Calculated properties

compound; space group; system; theory; remark; result
KMgP; P4/nmm; neutral P interstitial, 24-atom cell; r2SCAN; doubtful; "net spin moment of the cell 0.111 μB; largest spin moment on one atom 0.015 μB"
ilmenite NiTiO₃; -; (0001) surface, 9.2 Å film; PBE; -; surface energy 0.73 J/m2
AgLiS; Cmcm; -; PBE; -; theoretical band gap 1.66 eV
NaLiTa₂O₆; R3; -; SevenNet-l3i5 (machine-learned potential); -; volume 11.7 Å³/atom